{"compound": "aqueous [Zn(C3H4N2)(OH)(H2O)3]⁺", "system": "trigonal bipyramidal, singlet, ligand bound by 1 ring N, protonated at ring N; ligand, in any protonation state: imidazole", "method": "ωB97M-V/SMD//B3LYP-D4 with no outer waters", "IAO net charge q(Zn) [e]": 1.54, "intrinsic atomic orbital charge on the imidazole ligand [e]": 0.12, "mean net charge per inner-sphere water molecule in the intrinsic atomic orbital basis [e]": 0.06, "net charge of the coordinated OH group in the intrinsic atomic orbital basis [e]": -0.83, "highest IAO charge on any H atom [e]": 0.435}